First-principles data

With r²SCAN, we obtain for Nb4Rh (Fmmm, #69) a plasma frequency of 5.70 eV, a rms Fermi velocity of 4.41 ×10⁵ m/s, a resistivity times mean free path of 7.32 ×10⁻¹⁶ Ω m², a lowest plasma frequency of 4.52 eV, a highest plasma frequency of 6.79 eV and a resistivity times mean free path along best axis of 4.89 ×10⁻¹⁶ Ω m².
Calculations on AgIn5Ga (C2/c, #15) with r²SCAN yield a plasma frequency of 6.07 eV, a rms Fermi velocity of 9.41 ×10⁵ m/s, a resistivity times mean free path of 13.3 ×10⁻¹⁶ Ω m², a lowest plasma frequency of 5.85 eV, a highest plasma frequency of 6.42 eV and a resistivity times mean free path along best axis of 12.2 ×10⁻¹⁶ Ω m².
With r²SCAN, we obtain for Fe3Zn4 (P63/m, #176) a plasma frequency of 5.27 eV, a rms Fermi velocity of 6.15 ×10⁵ m/s, a resistivity times mean free path of 13.8 ×10⁻¹⁶ Ω m², a lowest plasma frequency of 4.48 eV, a highest plasma frequency of 6.57 eV and a resistivity times mean free path along best axis of 9.19 ×10⁻¹⁶ Ω m².
With r²SCAN, we obtain for Sc2Co5SnB2 (P4/mbm, #127) a plasma frequency of 2.47 eV, a rms Fermi velocity of 3.20 ×10⁵ m/s, a resistivity times mean free path of 28.1 ×10⁻¹⁶ Ω m², a lowest plasma frequency of 1.92 eV, a highest plasma frequency of 3.31 eV and a resistivity times mean free path along best axis of 18.7 ×10⁻¹⁶ Ω m².
Calculations on TlRu2O8 (C2/m, #12) with r²SCAN yield a plasma frequency of 1.03 eV, a rms Fermi velocity of 1.08 ×10⁵ m/s, a resistivity times mean free path of 53.8 ×10⁻¹⁶ Ω m², a lowest plasma frequency of 0.82 eV, a highest plasma frequency of 1.28 eV and a resistivity times mean free path along best axis of 38.8 ×10⁻¹⁶ Ω m².
With r²SCAN, we obtain for Nb2Zn2Al (Cmmm) a plasma frequency of 3.64 eV, a rms Fermi velocity of 4.15 ×10⁵ m/s, a resistivity times mean free path of 16.5 ×10⁻¹⁶ Ω m², a lowest plasma frequency of 3.48 eV, a highest plasma frequency of 3.92 eV and a resistivity times mean free path along best axis of 15.9 ×10⁻¹⁶ Ω m².
With r²SCAN, we obtain for Co3Ga2Ge2 (Immm, #71) a plasma frequency of 4.81 eV, a rms Fermi velocity of 5.48 ×10⁵ m/s, a resistivity times mean free path of 12.3 ×10⁻¹⁶ Ω m², a lowest plasma frequency of 3.20 eV, a highest plasma frequency of 5.55 eV and a resistivity times mean free path along best axis of 9.54 ×10⁻¹⁶ Ω m².
With r²SCAN, we obtain for Ta5Cu4Si4 (I4/m) a plasma frequency of 2.65 eV, a rms Fermi velocity of 3.91 ×10⁵ m/s, a resistivity times mean free path of 28.4 ×10⁻¹⁶ Ω m², a lowest plasma frequency of 2.48 eV, a highest plasma frequency of 2.97 eV and a resistivity times mean free path along best axis of 23.5 ×10⁻¹⁶ Ω m².
With r²SCAN, we obtain for LaPd8Cu4 (I4/mmm, #139) a plasma frequency of 3.72 eV, a rms Fermi velocity of 4.83 ×10⁵ m/s, a resistivity times mean free path of 17.9 ×10⁻¹⁶ Ω m², a lowest plasma frequency of 3.55 eV, a highest plasma frequency of 4.04 eV and a resistivity times mean free path along best axis of 14.8 ×10⁻¹⁶ Ω m².
With r2SCAN+rVV10, we obtain for La3BiTe2 (Cmmm) a plasma frequency of 3.79 eV, a rms Fermi velocity of 6.03 ×10⁵ m/s, a resistivity times mean free path of 21.3 ×10⁻¹⁶ Ω m², a lowest plasma frequency of 3.43 eV, a highest plasma frequency of 3.97 eV and a resistivity times mean free path along best axis of 19.7 ×10⁻¹⁶ Ω m².
With r2SCAN+rVV10, we obtain for Y6WBi2 (P-62m, #189) a plasma frequency of 1.85 eV, a rms Fermi velocity of 2.76 ×10⁵ m/s, a resistivity times mean free path of 41.7 ×10⁻¹⁶ Ω m², a lowest plasma frequency of 1.82 eV, a highest plasma frequency of 1.91 eV and a resistivity times mean free path along best axis of 41.3 ×10⁻¹⁶ Ω m².
With r²SCAN, we obtain for Ni6InTe2 (I4mm, #107) a plasma frequency of 2.68 eV, a rms Fermi velocity of 2.92 ×10⁵ m/s, a resistivity times mean free path of 21.3 ×10⁻¹⁶ Ω m², a lowest plasma frequency of 1.58 eV, a highest plasma frequency of 3.08 eV and a resistivity times mean free path along best axis of 16.0 ×10⁻¹⁶ Ω m².
Calculations on BaZn6Ge2 (P4/mmm, #123) with r²SCAN yield a plasma frequency of 4.91 eV, a rms Fermi velocity of 8.92 ×10⁵ m/s, a resistivity times mean free path of 19.3 ×10⁻¹⁶ Ω m², a lowest plasma frequency of 4.87 eV, a highest plasma frequency of 4.98 eV and a resistivity times mean free path along best axis of 18.9 ×10⁻¹⁶ Ω m².
With r²SCAN, we obtain for orthorhombic RuB2 a plasma frequency of 3.64 eV, a rms Fermi velocity of 5.01 ×10⁵ m/s, a resistivity times mean free path of 19.7 ×10⁻¹⁶ Ω m², a lowest plasma frequency of 3.24 eV, a highest plasma frequency of 4.30 eV and a resistivity times mean free path along best axis of 13.7 ×10⁻¹⁶ Ω m².
With r²SCAN, we obtain for LaCu2Zn10 (Fmmm, #69) a plasma frequency of 4.98 eV, a rms Fermi velocity of 6.98 ×10⁵ m/s, a resistivity times mean free path of 15.3 ×10⁻¹⁶ Ω m², a lowest plasma frequency of 4.39 eV, a highest plasma frequency of 5.73 eV and a resistivity times mean free path along best axis of 12.7 ×10⁻¹⁶ Ω m².
With r²SCAN, we obtain for MgZr6Zn2 (C2/m) a plasma frequency of 2.84 eV, a rms Fermi velocity of 2.78 ×10⁵ m/s, a resistivity times mean free path of 18.4 ×10⁻¹⁶ Ω m², a lowest plasma frequency of 2.64 eV, a highest plasma frequency of 3.02 eV and a resistivity times mean free path along best axis of 16.8 ×10⁻¹⁶ Ω m².
With r²SCAN, we obtain for Ca3Mg2Ag3 (P63/mcm) a plasma frequency of 3.95 eV, a rms Fermi velocity of 5.09 ×10⁵ m/s, a resistivity times mean free path of 17.9 ×10⁻¹⁶ Ω m², a lowest plasma frequency of 3.79 eV, a highest plasma frequency of 4.02 eV and a resistivity times mean free path along best axis of 17.7 ×10⁻¹⁶ Ω m².
Calculations on LaHf2Fe9 (R-3m, #166) with r²SCAN yield a plasma frequency of 2.85 eV, a rms Fermi velocity of 2.98 ×10⁵ m/s, a resistivity times mean free path of 21.0 ×10⁻¹⁶ Ω m², a lowest plasma frequency of 2.73 eV, a highest plasma frequency of 2.91 eV and a resistivity times mean free path along best axis of 19.0 ×10⁻¹⁶ Ω m².
Calculations on La2Pt2Au3 (C2/m) with r²SCAN yield a plasma frequency of 3.71 eV, a rms Fermi velocity of 5.52 ×10⁵ m/s, a resistivity times mean free path of 21.1 ×10⁻¹⁶ Ω m², a lowest plasma frequency of 3.00 eV, a highest plasma frequency of 4.24 eV and a resistivity times mean free path along best axis of 17.1 ×10⁻¹⁶ Ω m².
With r²SCAN, we obtain for YNi2Pt3 (P6/mmm, #191) a plasma frequency of 4.63 eV, a rms Fermi velocity of 3.98 ×10⁵ m/s, a resistivity times mean free path of 9.76 ×10⁻¹⁶ Ω m², a lowest plasma frequency of 4.32 eV, a highest plasma frequency of 5.18 eV and a resistivity times mean free path along best axis of 7.34 ×10⁻¹⁶ Ω m².
With r²SCAN, we obtain for Mg8PtSn2 (Immm) a plasma frequency of 4.16 eV, a rms Fermi velocity of 7.11 ×10⁵ m/s, a resistivity times mean free path of 21.4 ×10⁻¹⁶ Ω m², a lowest plasma frequency of 3.51 eV, a highest plasma frequency of 4.95 eV and a resistivity times mean free path along best axis of 16.2 ×10⁻¹⁶ Ω m².
With r²SCAN, we obtain for V12Cr (R-3m, #166) a plasma frequency of 2.48 eV, a rms Fermi velocity of 2.19 ×10⁵ m/s, a resistivity times mean free path of 20.1 ×10⁻¹⁶ Ω m², a lowest plasma frequency of 2.41 eV, a highest plasma frequency of 2.63 eV and a resistivity times mean free path along best axis of 18.1 ×10⁻¹⁶ Ω m².
With r²SCAN, we obtain for Ba5Au2Ga (I4/mcm, #140) a plasma frequency of 1.62 eV, a rms Fermi velocity of 2.23 ×10⁵ m/s, a resistivity times mean free path of 45.8 ×10⁻¹⁶ Ω m², a lowest plasma frequency of 1.33 eV, a highest plasma frequency of 1.74 eV and a resistivity times mean free path along best axis of 41.4 ×10⁻¹⁶ Ω m².
With r²SCAN, we obtain for Rh2Ir7Pt (P-1, #2) a plasma frequency of 7.49 eV, a rms Fermi velocity of 5.48 ×10⁵ m/s, a resistivity times mean free path of 5.19 ×10⁻¹⁶ Ω m², a lowest plasma frequency of 7.03 eV, a highest plasma frequency of 7.90 eV and a resistivity times mean free path along best axis of 4.75 ×10⁻¹⁶ Ω m².